First-principles data

| compound | symmetry | method | result |
|---|---|---|---|
| FeNi₄Cu₂ | C2/m | r2SCAN meta-GGA | minimum Ni–Ni interatomic distance 2.43 angstrom; minimum Cu–Cu interatomic distance 2.46 angstrom; first-neighbor distance r(Fe–Ni) 2.47 angstrom |
| AgPu₄O₁₂ | C2/m | r2SCAN meta-GGA | Fermi-level density of states g(E_F) in the presence of SOC 0.15 per eV per atom |
| Sr₂RhIr₃Ge₄ | P4̄m2 | r2SCAN meta-GGA | ħω_p (intraband, unscreened) 3.81 eV; minimum unscreened ħω_p over polarizations 1.83 eV; energy of the lowest-lying plasmon 15.30 eV; plasmonic FOM (−Re ε/Im ε) at 633 nm 0.38; solar energy absorption of an opaque layer 40 %; fraction of daylight transmitted by a 10-nm-thick film 31 % |
| FeCoIrAl | F4̄3m | r2SCAN meta-GGA | lightness in the CIE L*a*b* color space 82; CIELAB a* -9; yellowness (b*) 3; chroma C* 9 |
| TiRhPtZn | F4̄3m | r2SCAN meta-GGA | imaginary part of the interband dielectric function at 0.5 eV 26; imaginary part of the interband dielectric function at 0.75 eV 33; imaginary part of the interband dielectric function at 1 eV 35; imaginary part of the interband dielectric function at 1.25 eV 19; imaginary part of the interband dielectric function at 1.5 eV 13; imaginary part of the interband dielectric function at 2 eV 17 |
| GdI4 | C2/m | r2SCAN+rVV10 | formation energy per atom -1.20 eV/atom |
| CaRu₄B₄ | P4₂/n | r2SCAN meta-GGA | imaginary part of the interband dielectric function at 0.5 eV 37; imaginary part of the interband dielectric function at 0.75 eV 30; imaginary part of the interband dielectric function at 1 eV 28; imaginary part of the interband dielectric function at 1.25 eV 26; imaginary part of the interband dielectric function at 1.5 eV 22; imaginary part of the interband dielectric function at 2 eV 17 |
| Ti₈Mo₂Fe | C2/m | r2SCAN meta-GGA | saturation magnetization 0.22 T; spin polarization ratio at the Fermi level -6 % |
| dihafnium sulfide | P3̄m1 | r2SCAN meta-GGA | V/N 19.3 Å³ per atom |
| Pd₂ZnBi | P4/mmm | r2SCAN meta-GGA | imaginary part of the interband dielectric function at 0.5 eV 36; imaginary part of the interband dielectric function at 0.75 eV 35; imaginary part of the interband dielectric function at 1 eV 33; imaginary part of the interband dielectric function at 1.25 eV 36; imaginary part of the interband dielectric function at 1.5 eV 31; imaginary part of the interband dielectric function at 2 eV 20 |
| KFe3(HPO4)2(H2PO4)F2 | C2/c | r2SCAN+U | main component V_zz of the EFG tensor at K 0.48 ×10²¹ V/m²; K-site field-gradient asymmetry parameter 0.63; magnitude of the K quadrupole coupling constant 0.706 MHz; highest zero-field quadrupole resonance frequency of the K nuclei 0.376 MHz; main component V_zz of the EFG tensor at F -3.36 ×10²¹ V/m²; F-site field-gradient asymmetry parameter 0.55 |
| Pd3Cu2Sn | Cmmm | r2SCAN meta-GGA | ħω_p 5.14 eV; Fermi velocity v_F (rms) 6.84 ×10⁵ m/s; ρ_0 × λ 13.5 ×10⁻¹⁶ Ω m²; minimum plasma frequency 4.63 eV; plasma frequency along the direction where it is highest 5.69 eV; ρλ product along the best axis 10.7 ×10⁻¹⁶ Ω m² |